Task: estimate the ωB97M-V/SMD//B3LYP-D4 result for the first transition state in the aqueous cleavage of the Si-Si bond of Si(NH2)3-SiH3 (a cluster model of silicon-rich nitride) by OH⁻ (3 further explicit waters, etchant at 1 mol/L, associative path; at this point: Si-O forms).
Answer: Si-Si Wiberg bond order (bond to the leaving group) 0.90, intrinsic atomic orbital charge on the central Si 1.36 e, intrinsic atomic orbital charge on the leaving Si 0.30 e and Si-O Wiberg bond order (forming bond) 0.16

Q: What does HSE06 on r2SCAN+rVV10 geometries give for the polar Pca2₁ phase of ZrO2 with 6.25 cat.% La and 6.25 cat.% Ta (uniform switching through the tetragonal structure, (001) film, ε_biax = +2%, one quasirandom Zr28La2Ta2O64 cell) (remark: the tetragonal structure is distorted)?
A: The calculated band gap (at the transition state) is 5.47 eV.

Task: estimate the DD-PBE0 on HSE06 geometries result for Li on Ga's site next to Si on Ga's site in wurtzite GaN (P63mc) (charge 0, spin 1/2, about Cs symmetry, nucleus: Li with 3 N at 1.95 to 2.02 Å, part of the defect, 2.47 Å from the atom with the most spin).
Answer: isotropic ⁷Li hyperfine coupling a -6.20 MHz, axial ⁷Li hyperfine coupling b (A∥ = a + 2b) 2.30 MHz, quadrupole coupling eQVzz/h of ⁷Li -0.37 MHz and net spin on the atom (in its Voronoi cell) 0.019 electrons

Task: estimate the r2SCAN-D4//ωB97X-D3(BJ) result for the exit-channel complex of the protolysis RuClF4(g) + HCl(g) → RuCl2F3(g) + HF(g) (spin quartet) (remark: not checked against measurements).
Answer: enthalpy at 298 K relative to the separated reactants -85.6 kJ/mol

Q: What does GGA-PBEsol give for interfacial Fe in the Cu(111)/Ti-TiN(111) coincidence interface (Ti-terminated TiN) (0.66 nm² of interface per solute atom, surface cell ratio 4:3, relative rotation 30°, residual TiN strain -2.4% / -2.4%) (remark: the same calculation in r2SCAN missed its lab check; an idealized interface, with no sites tried inside the TiN; the conductor would break within itself first)?
A: The Rice-Wang change in the work of separation per solute atom (negative if embrittling) (solute on the Cu fracture surface) is 0.42 eV.

Q: What does GGA-PBEsol give for the band of the antisymmetric Si-N stretch of N bonded to Hf and three Si (mixed with the Si-N stretch of NH bonded to Hf and Si; the lower in wavenumber of 2 such; one mode per cell) at the reacting site after the step N-Hf(NH2)(NMe2)2* + NH3 → N-Hf(NH2)2(NMe2)* + HNMe2 (earlier: Hf(NMe2)4 binds at N-H and loses NMe2 as HNMe2, then NH3 replaces the grafted group's NMe2 with NH2, releasing HNMe2) on (0001) surface of β-Si3N4 bearing 6.0 NH2 and 6.0 NH per square nanometer (1.5 nm² surface cell) (remark: not checked against measurements; another conformer than in r2SCAN+rVV10; the product may have lower forms; rough, from few k-points)?
A: The infrared intensity (per cell, summed over both in-plane directions) is 170 km/mol.

Task: estimate the HSE result for Si3N4/GaN(1-100) interface with a nearby nitrogen vacancy (in GaN, 3.4 Å from interface 2, bonded to 4 Ga atoms) (remark: one site in one model; this method missed its lab check).
Answer: vertical level above valence band of GaN (charge +1 to 0) 3.59 eV, relaxation energy after the vertical transition (charge +1 to 0) 0.74 eV, vertical level above valence band of GaN (charge 0 to +1) 2.05 eV, relaxation energy after the vertical transition (charge 0 to +1) 0.80 eV and mass-weighted displacement ΔQ between the charge states (+1/0) 3.2 amu^½ Å

Q: What does RPBE//r2SCAN+rVV10 give for the etch step *OH + *OH → *O + H2O(g) (H2O forming from OH and a neighbouring OH; once the site has reacted with 2 HF) on bare α-Al2O3(1-102) (1.22 nm² cell) (remark: not checked against measurements; the initial surface may have a lower form; the product is barely a minimum)?
A: The reaction energy (to the adsorbed products, before desorption) is 1.33 eV.

Q: What does HSE06 on r2SCAN geometries give for an O atom (bonded to 3 In; 3.37 Å from the defect) at interstitial H (charge +1; as a hydroxyl; nearest metals In at 2.6 Å, In at 2.7 Å, In at 2.8 Å, In at 2.9 Å and In at 3.1 Å) in amorphous In-Zn mixed oxide with a molar In-to-Zn ratio of 5:1 (remark: such values missed their lab check; a learned potential made the glass)?
A: The quadrupole coupling C_Q of ¹⁷O is 5.00 MHz.

Q: What does r²SCAN give for the Ti-Cl pair (Ti on Ru's site and Cl off-centre on a vacant Ru site) in Ru (P63/mmc) (96-site supercell, 3.50 Å apart, on lattice sites 3.79 Å apart, sharing 2 host neighbours, Cl beside 3 Ru)?
A: The shortest Cl-Ru distance is 2.29 Å and the displacement of Cl off the lattice site is 0.55 Å.

Q: What does optB88-vdW//rev-vdW-DF2 give for cyclo[CCCHCHCH] adsorbed on Co/Si-terminated CoSi2(110) (remark: the same calculation in rev-vdW-DF2 missed its lab check; the surface itself rearranges)?
A: The formation energy (against CH4(g) and H2(g)) is 5.32 eV.

Q: What does HSE06 on r2SCAN geometries give for an O atom (bonded to 3 In; 2.93 Å from the defect) at an O vacancy with one H 2.1 Å away (charge -1; as H on metal; the missing O was bonded to 3 In; the metals nearest to the vacant site are In at 1.6 Å, In at 1.8 Å, In at 2.1 Å, In at 3.6 Å and In at 3.8 Å) in In2O3 in the amorphous state (remark: such values missed their lab check; a learned potential made the glass; it may ionize in a larger cell; metals trap two of the electrons, and in HSE06 such forms are almost never as stable as charge +1)?
A: The quadrupole coupling C_Q of ¹⁷O is 4.91 MHz.

Task: estimate the r²SCAN result for a Bi atom occupying a Hf lattice site in HfZrO4 (P2_1, #4) (ordered alloy).
Answer: distance from the Bi atom to its nearest neighbour, O (charge +1) 2.07 Å and displacement of the Bi atom from the lattice site (charge +1) 0.05 Å

Q: What does r2SCAN with semicore states give for an O atom (bonded to 3 In at 2.10 to 2.14 Å) in amorphous mixed oxide of indium, gallium and zinc in the atomic proportions 10:1:1 (non-defective cell, melt-quench realization 7) (remark: such values missed their lab check; a learned potential made the glass)?
A: The quadrupole coupling C_Q of ¹⁷O is 2.77 MHz.

Task: estimate the r2SCAN-D4/SMD//B3LYP-D4 result for the aqueous cleavage of the Sn-N bond of Sn(OH)3-NHSn(OH)3 (a cluster model of the oxidised surface of a nitride of Sn) by acid hydrolysis with H3O⁺ (3 further explicit waters, etchant at 1 mol/L, hydrolysis) (remark: this method missed its lab check; includes the metal's uptake of water; the metal may hold too few waters; forms with a further bridge, which can be much lower, were left out).
Answer: Gibbs energy of the reactant complex relative to the separated reactants (25 °C) -123.5 kJ/mol and Gibbs energy of the product complex relative to the separated reactants (25 °C) -150.6 kJ/mol

Q: What does r2SCAN+rVV10 give for the reaction Si-O + H2S → Si-SH + H-O of one molecule with one Si-O bond in organosilicate glass (SiCOH) with 25% of its bridges as Si-CH2-Si (Si32C16O48H32 model) (site selected as typical, Si–O distance 1.62 Å, first shell of 3 O and 1 C for the attacked Si and 2 Si for the leaving O, Si–O–Si = 133°) (remark: the glass is a bond-switching model)?
A: The zero-point correction to the energy of the molecule beside the bond before it reacts (relative to the free gas and the empty glass) is 0.06 eV.

Task: estimate the harmonic transition-state theory on optB88-vdW//rev-vdW-DF2 result for the reaction CH2NCCH* → CHCN* + CH2* on Al/Cu-terminated θ-CuAl2(101) (remark: the same calculation in rev-vdW-DF2 missed its lab check on barriers).
Answer: log10 of the forward rate constant in s⁻¹ (200 °C) 2.7, log10 of the forward rate constant in s⁻¹ (300 °C) 4.6, log10 of the forward rate constant in s⁻¹ (400 °C) 6.0, log10 of the backward rate constant in s⁻¹ (300 °C, per site at unit coverages) -1.3 and log10 of the reaction probability per collision from the gas (300 °C) 0.0

Task: estimate the HISS result for an In vacancy near the interface of pseudomorphic In0.5Ga0.5As on InP(001) (6.7 Å into the InP from interface 1, at a site bonded to 4 P) (remark: one site in one model; the defect moves or rebonds away from this site; the same calculation in HSE06 missed its lab check).
Answer: transition level above valence band of In0.5Ga0.5As (+3/+1) 0.05 eV and transition level above valence band of In0.5Ga0.5As (+1/-3) 0.74 eV

Task: estimate the r2SCAN with semicore states result for an O atom (bonded to 3 Ga at 1.85 to 1.97 Å) in amorphous Ga2O3 (defect-free, quenched sample 5) (remark: such values missed their lab check; a learned potential made the glass).
Answer: quadrupole coupling C_Q of ¹⁷O 5.08 MHz

Task: estimate the HSE result for a Ga–As defect pair (Ga_Si–As_Si) in alpha-quartz SiO2 (P3_221, #154) (lowest formation energy configuration for each q) (remark: the pair may not be bound; not checked against measurements).
Answer: relaxation volume (charge -2, Fermi level at the valence band top) 23.4 Å³, relaxation volume (charge -2, Fermi level at the conduction band bottom) -10.2 Å³, slope of the formation energy with tensile biaxial strain in the (001) plane (charge -2, Fermi level at the valence band top) -51 meV/%, slope of the formation energy with tensile strain under uniaxial stress along [100] (charge -2, Fermi level at the valence band top, minimum over orientations) -36 meV/% and slope of the formation energy with tensile strain under uniaxial stress along [100] (charge -2, Fermi level at the valence band top, maximum over orientations) -6 meV/%

Q: What does r2SCAN+rVV10 give for the reaction C3H8(g) → CH(CH3)2* + H* (dissociative adsorption; CH(CH3)2 goes to the In adatom and H to the In rest atom) at an adatom and the nearest rest atom (bare In and bare In) on 2×2 In adatom structure of clean InN(0001) (1.30 nm² supercell)?
A: The length of the new C-In bond in the product is 2.20 Å and the length of the new H-In bond in the product is 1.86 Å.

Task: estimate the transition-state theory on rev-vdW-DF2 with r2SCAN+rVV10's prefactor result for a single Al adatom on 3%-biaxially-tensile-strained graphene (remark: the same calculation in r2SCAN+rVV10 missed its lab check on barriers; only a scale, as the barrier is under 3 kT).
Answer: rate per path of hopping in the easiest direction (100 °C) 1e+11 s⁻¹, rate per path of hopping in the easiest direction (250 °C) 2.4e+11 s⁻¹ and rate per path of hopping in the easiest direction (400 °C) 3.9e+11 s⁻¹

Task: estimate the ωB97M-V//ωB97X-D3(BJ) result for the gas-phase dissociative electron attachment e⁻ + W(CO)5(PMe3) → W(CO)5⁻ + PMe3 (remark: not checked against measurements).
Answer: thermochemical threshold energy at 0 K 0.19 eV

Task: estimate the HSE06 on r2SCAN geometries result for a Zn atom (bonded to 4 O; 3.80 Å from the defect) at interstitial H (charge -1; as a hydroxyl; nearest metals Zn at 2.3 Å, Zn at 2.4 Å, Zn at 2.5 Å, In at 2.9 Å and Zn at 2.9 Å) in amorphous In-Ga-Zn oxide (In:Ga:Zn = 5:1:6) (remark: such values missed their lab check; a learned potential made the glass; it may ionize in a larger cell; metals trap two of the electrons, and in HSE06 such forms are almost never as stable as charge +1; includes a lasting rearrangement of the glass).
Answer: quadrupole coupling C_Q of ⁶⁷Zn 15.5 MHz

Q: What does r2SCAN on HSE06 geometries give for a vacancy–Y defect pair (V_O–Y_Hf) in orthorhombic HfO2 (Pca2_1, #29) (charge 0, spin 1/2, on the O site with 3 Hf at a mean 2.10 Å, about C1 symmetry, nucleus: Hf with 6 O at 2.02 to 2.22 Å, 3.57 Å from the atom with the most spin) (remark: the electron may be partly the host's own)?
A: The net spin on the atom (in its Voronoi cell) is 0.163 electrons.

Task: estimate the HSE06 ΔSCF result for a C atom (bonded to 4 Si at 1.85 to 2.14 Å; 3.0 Å from the defect's centre; 3.9 Å into the 4H-SiC from the interface at the Si face (0001) of 4H-SiC) at a C vacancy (charge -2; 6.4 Å into the 4H-SiC from the interface at the Si face (0001) of 4H-SiC) in a stack of SiO2 on the polar faces of 4H-SiC (remark: atoms' shifts narrowly missed their lab check; one small model of the interface).
Answer: core-level C 1s binding-energy shift (relative to the mean line inside the 4H-SiC without the defect) -1.37 eV

Q: What does r2SCAN with a full core hole give for an O atom (neighbours Ga at 1.86 Å (which has 4 O), Zn at 2.10 Å (5 O), In at 2.13 Å (6 O), In at 2.44 Å (5 O)) in amorphous In-Ga-Zn oxide (In:Ga:Zn = 3:2:1) (defect-free, quenched sample 2, 1 eV broadening, energy scale calibrated to ZnO's measured peak) (remark: such values missed their lab check; a learned potential made the glass)?
A: The onset of the O K-edge absorption (where the cross-section reaches 0.25 Mb) is 532.15 eV, the centroid of the O K-edge absorption (over 528 to 548 eV) is 538.29 eV, the peak energy of the O K-edge absorption (1st of 2 peaks) is 534.0 eV and the peak energy of the O K-edge absorption (2nd of 2 peaks) is 539.3 eV.

Task: estimate the DD-PBE0 on HSE06 geometries result for the N interstitial in wurtzite ZnO (charge 0, spin 1/2, about Cs symmetry, nucleus: Zn with 4 O at 1.93 to 1.97 Å, 2.69 Å from the atom with the most spin, mean of 2 alike).
Answer: quadrupole coupling eQVzz/h of ⁶⁷Zn 26.1 MHz and net spin on the atom (in its Voronoi cell) 0.012 electrons

Q: What does r2SCAN+rVV10 give for the initially clean (111) surface of Cu2O after 2.4 O per nm² have each been replaced by 2 Cl (1.24 nm² supercell) (remark: a rebuilt layer, which a real surface needn't reach; from a provisional projection)?
A: The mean ICOHP of the intact back bonds to Cu, O before the modification (surface Cu bonded to 1 Cl of the added atoms) is -1.31 eV and the mean ICOHP of the intact back bonds to Cu, O after the modification (surface Cu bonded to 1 Cl of the added atoms) is -1.16 eV.

Task: estimate the PW6B95-D3(BJ)//ωB97X-D3(BJ) result for the gas-phase oxidative addition Ir(EtCp)(CO) + CH4 → IrH(EtCp)(CH3)(CO) (remark: the same calculation in ωB97M-V missed its lab check on transition metals' reaction enthalpies; strong spin-orbit coupling is left out).
Answer: reaction enthalpy at 298 K -151.0 kJ/mol

Task: estimate the harmonic transition-state theory on optB88-vdW//rev-vdW-DF2 result for the elementary step RhCl(PF3)2* → RhCl(PF3)* + PF3* on Rh(211) at an Al precoverage of 5.6 nm⁻² (supercell area of 1.78 nm²) (remark: the same calculation in rev-vdW-DF2 missed its lab check on clean surfaces' barriers; an adsorbed state may be short-lived; it may split as it lands; may be too fast, as any rise to the separated fragments isn't counted).
Answer: log10 of the forward rate constant in s⁻¹ (200 °C) 8.9, log10 of the forward rate constant in s⁻¹ (300 °C) 9.6 and log10 of the forward rate constant in s⁻¹ (400 °C) 10.0

Q: What does r2SCAN ΔSCF give for a Ga atom (neighbours O at 1.80, 1.84, 1.88 and 1.90 Å; nearest metal Ga at 2.87 Å; 1.88 Å from the defect) at an O vacancy (charge +2; the missing O was bonded to 2 Ga and 1 Zn; nearest metals Ga at 1.9 Å, Zn at 2.1 Å, Ga at 2.6 Å, Ga at 3.4 Å and Ga at 3.4 Å) in amorphous mixed oxide of indium, gallium and zinc in the atomic proportions 1:4:1 (remark: not checked against measurements; a learned potential made the glass; includes a lasting rearrangement of the glass; without the cell's charged background, about 0.2 eV higher per unit of positive charge)?
A: The core-level Ga 2p binding-energy shift (relative to its element's mean in the defect-free film) is 0.36 eV.